Calculated properties

Formula; System; Method; Remark; Result
M-phase (P21/c) Hf0.5Zr0.5O2 (-111) film with 6 layers of metal ions and vacuum on both sides; Hf and Zr in alternate planes, with 2 H2O taken up on each face, doped with 2 Gd for Hf and 1 O vacancy per 44 Å² cell, dopants in the outermost cation layer at the face with the higher vacuum level before doping; r²SCAN+rVV10; not checked against measurements; E_sol (from bixbyite Gd2O3, releasing m-HfO2) -0.225 eV per Gd
M-phase (P21/c) HfO2 (111) film with 6 layers of metal ions and vacuum on both sides; bare, defects per 49 Å²: 2 Gd on Hf and 1 V_O, dopant position: cation layer 1 (surface); LDA on r²SCAN+rVV10 geometries; not checked against measurements; "E_sol (from bixbyite Gd2O3, releasing m-HfO2) -0.380 eV per Gd; vacuum-level step change ΔΔE_vac (doped minus undoped, dopant side minus opposite side) -0.33 eV"
isolated slab with 6 metal-atom layers built from bulk ferroelectric Pca21 ZrO2 in the (010) orientation; 2×1 surface cell, polar axis c, bare, 2 Gd on the Zr sublattice and 1 O vacancy per 54 Å² cell, defects in the middle layers; r²SCAN on r²SCAN+rVV10 geometries; "not checked against measurements; the doped film is only metastable; includes a rearrangement of a face"; "E_sol (from bixbyite Gd2O3, releasing m-ZrO2) -0.212 eV per Gd; absolute change in vacuum-level offset upon doping 0.11 eV"